DFT results

[HSE06-D3(BJ)//r2SCAN+rVV10] amorphous SiO2 with an areal OH density of 4.1 groups/nm², reaction O-H* + (O)2WF4* → (O)3WF3* + HF (later ligand exchange; following O-H* + WF6 → O-WF5* + HF and then O-H* + O-WF5* → (O)2WF4* + HF; the grafted W is bonded to two O of the surface), 1.45 nm² supercell (remark: r2SCAN+rVV10 missed its lab check on barriers; a higher saddle may lie on the way; may be largely strain; one patch of a glass that a learned potential made): activation barrier = 2.14 eV, reverse barrier from the adsorbed products = 0.09 eV
[HSE06-D3(BJ)//r2SCAN+rVV10] pristine Si(100) with tilted dimers in a p(2×2) arrangement, reaction AsH3 → AsH2* + H*, surface cell area 1.18 nm² (remark: r2SCAN+rVV10 missed its lab check on barriers; a lower path may exist): barrier height measured from the adsorbed state = 0.31 eV, E_TS − E(separated reactants) = -0.88 eV